According to r2SCAN, V_In^0 in InNb2N (space group P6_3/mmc) (In-rich) has a formation enthalpy of 1.78 eV.
According to r2SCAN, ordered TiGa0.5Al0.5 (space group P4/mmm) has a ΔEf of -0.49 eV per atom.
According to HSE06, InAs2O6 (space group Cc) has a calculated energy band gap of 3.81 eV.
According to r2SCAN, FePt2 (space group Immm) has a volume of 14.5 Å3/atom.
According to HSE06, In7Cu8AcO16 (space group Cmcm) has a ΔEf of -1.33 eV per atom.
At the r2SCAN level, WRb2O4 (space group I4/mmm) shows a ρ_calc of 6.22 g/cc and a cohesive energy per atom of 5.20 eV per atom.
At the r2SCAN level, AlPtNi (space group P-62m) shows an incompressibility of 209 GPa.
At the the study of doping limits (r2SCAN, against HSE06's band edges) level, B20 RuSi shows an E_pin(p-type) − E_VBM of -1.19 eV and an n-type dopability limit below the conduction-band minimum (CBM) of -0.30 eV.